First-principles data

the reaction Ru(CH3)Cp(CO)2* → Ru(CH2)Cp(CO)2* + H* on Ru(0001) precovered with 10.1 H per nm², 1.59 nm² cell by rev-vdW-DF2 (remark: the search may have missed a lower arrangement of the layer) → C-H bond length in the transition state (breaking bond) 1.47 Å, imaginary frequency of the transition state (magnitude, rigid slab) 665 1/cm, q_Bader(ads) at the TS -0.87 e, ZPE correction to the forward barrier -0.18 eV
the reaction Ir(cod)(Cp)* + O* → Ir(cyclo[CCH2CH2CHCHCH2CH2CH])(Cp)* + OH* on Ir(111) precovered with 7.4 O per nm², 1.61 nm² cell, cod: 1,5-cyclooctadiene by rev-vdW-DF2 (remark: the barrier may be too high, as the path starts above the reactants' lowest state) → C-H bond length in the transition state (breaking bond) 1.38 Å, length of the forming H-O bond in the transition state 1.18 Å, imaginary frequency of the transition state (magnitude, rigid slab) 879 1/cm, q_Bader(ads) at the TS 0.09 e, ZPE correction to the forward barrier -0.16 eV
decomposition of surface-bound CH3CHC to surface-bound CH2CHC and hydrogen adatom on Pt(111) by rev-vdW-DF2 → C-H bond length in the transition state (breaking bond) 1.67 Å, imaginary frequency of the transition state (magnitude, rigid slab) 653 1/cm, q_Bader(ads) at the TS 0.00 e, ZPE correction to the forward barrier -0.17 eV
reaction Cu(iPr-amd)* → Cu(CH3CH(CH2)NC(CH3)NCH(CH3)CH3)* + H* on Al-terminated θ-CuAl2(001) precovered with 1.1 iPr-amd per nm², 1.83 nm² cell, iPr-amd: N,N'-diisopropylacetamidinate by rev-vdW-DF2 → C-H bond length in the transition state (breaking bond) 1.56 Å, imaginary frequency of the transition state (magnitude, rigid slab) 1266 1/cm, q_Bader(ads) at the TS -2.08 e, ZPE correction to the forward barrier -0.19 eV
the reaction C2H5* → C2H4* + H* on Si-terminated HfSi(210) (axes b < c < a) by rev-vdW-DF2 → C-H bond length in the transition state (breaking bond) 1.60 Å, imaginary frequency of the transition state (magnitude, rigid slab) 681 1/cm, q_Bader(ads) at the TS -0.51 e, ZPE correction to the forward barrier -0.15 eV
the reaction cyclo[CCH2CH2CHCCH2CHCH]* + O* → cyclo[CCH2CHCHCCH2CHCH]* + OH* on Rh(100) by rev-vdW-DF2 → C-H bond length in the transition state (breaking bond) 1.36 Å, length of the forming H-O bond in the transition state 1.21 Å, imaginary frequency of the transition state (magnitude, rigid slab) 1279 1/cm, q_Bader(ads) at the TS -0.97 e, ZPE correction to the forward barrier -0.14 eV
reaction Ni(CH2CHCH2)(Cp)* → Ni(cyclo[CCHCHCHCH])(CH2CHCH2)* + H* on Al/Ni-terminated NiAl(110) precovered with 10.7 H per nm², 0.94 nm² cell by rev-vdW-DF2 → C-H bond length in the transition state (breaking bond) 1.55 Å, imaginary frequency of the transition state (magnitude, rigid slab) 649 1/cm, q_Bader(ads) at the TS -0.53 e, ZPE correction to the forward barrier -0.18 eV
dissociation of adsorbed CH4 into adsorbed CH3 and adsorbed H on the Al-terminated (110) surface of Al3Ta precovered with 8.6 CH3 per nm², 1.4 nm² cell by rev-vdW-DF2 (remark: the layer has a lower arrangement that the search missed; the layer rearranges into a higher form than its reference, and a lower one may exist) → C-H bond length in the transition state (breaking bond) 1.50 Å, imaginary frequency of the transition state (magnitude, rigid slab) 979 1/cm, ZPE correction to the forward barrier -0.09 eV